Calculated properties

## reaction Rh(CH2CHCHCH2)(Cp)* → Rh(CH2CHCHCH2)* + (Cp)* on Rh(211) precovered with 7.9 NH per nm², supercell area of 1.78 nm²
rev-vdW-DF2 results
remark: this method missed its lab check on clean surfaces' barriers
activation energy (Ea) relative to the adsorbed reactant state: 0.48 eV
ETS − E(gas-phase reactant): -0.48 eV